La₆Sb₅Te(10-1) slab (C2/m, no. 12), La₆Sb₅Te termination above La₆Sb₅Te
functional: r2SCAN+rVV10
outer atoms move out from slab middle (La): -0.12 Å
outer atoms move out from slab middle (Sb): 0.07 Å
outer atoms move out from slab middle (Te): 0.09 Å

Sr3Ag4In4 (Immm), (001) surface, ending in half a plane of SrAg2 over Sr
functional: DFT (r2SCAN)
outer atoms move out from slab middle (Ag): -0.16 Å
outer atoms move out from slab middle (Sr): -0.49 Å

6H-perovskite Ba₃LaIr₂O₉(110) slab, Ba₂O (out of Ba₂Ir₂O) termination above O, a half layer of O, 2 Ir (out of Ba₂Ir₂O) and 2 O
functional: DFT (r2SCAN)
outer atoms move out from slab middle (Ba): -0.30 Å
outer atoms move out from slab middle (O): -0.10 Å

La₃Pt₄(10-11) slab (R-3, no. 148), a half layer of Pt termination above Pt and La
functional: DFT (r2SCAN)
outer atoms move out from slab middle (Pt): -0.31 Å

Fe2TiO5 (Cmcm), (110) surface, ending in 2 O over O
functional: r2SCAN+U
outer atoms move out from slab middle (O): -0.01 Å

La3Y2Mg3 (Immm), (013) surface, ending in half a plane of Mg over Mg and Y
functional: DFT (r2SCAN)
outer atoms move out from slab middle (Mg): -0.01 Å

CeIr₂(111) slab (Fd-3m, no. 227), a half layer of Ir termination above Ce
functional: DFT (r2SCAN)
outer atoms move out from slab middle (Ir): -0.12 Å

SrPd(001) slab (Cmcm, no. 63), SrPd termination above SrPd
functional: DFT (r2SCAN)
outer atoms move out from slab middle (Pd): -0.15 Å
outer atoms move out from slab middle (Sr): 0.02 Å

TiTaC₂(100) slab (P4/mmm, no. 123), a half layer of TaC termination above TiC
functional: DFT (r2SCAN)
outer atoms move out from slab middle (Ta): -0.25 Å
outer atoms move out from slab middle (C): -0.09 Å

pyrochlore Er₂Mn₂O₇(211) slab, a half layer of ErMn termination above 2 O
functional: r2SCAN+U
outer atoms move out from slab middle (Er): -0.36 Å
outer atoms move out from slab middle (Mn): -0.71 Å

FeP3O11 (C2/c), (010) surface, ending in O (out of PO3) over 2 O, 2 O (out of PO3), 2 P, half a plane of O, 2 O, PO (out of PO3), 2 O, 2 Fe, 2 O, 2 O, PO2 (out of PO3) and 2 P
functional: r2SCAN+U
outer atoms move out from slab middle (O): -0.08 Å

milotaite (PdSbSe), (110) facet, Se termination above Pd₂SbSe
functional: DFT (r2SCAN)
outer atoms move out from slab middle (Se): -0.30 Å

ψ-Au₃In₂(10-10) slab, a half layer of Au termination above AuIn
functional: DFT (r2SCAN)
outer atoms move out from slab middle (Au): -0.36 Å

face-centered cubic aluminum(111) slab, Al termination above Al
functional: DFT (r2SCAN)
outer atoms move out from slab middle (Al): 0.01 Å

AgCuPO₄(102) slab (Pbca, no. 61), AgO termination above a half layer of O, a half layer of O, P, Cu, PO and 2 O
functional: DFT (r2SCAN)
outer atoms move out from slab middle (Ag): -0.50 Å
outer atoms move out from slab middle (O): -0.45 Å

calcium hexafluorotitanate(110) slab (Fm-3m, no. 225), 2 F termination above CaTiF₂
functional: DFT (r2SCAN)
outer atoms move out from slab middle (F): -0.01 Å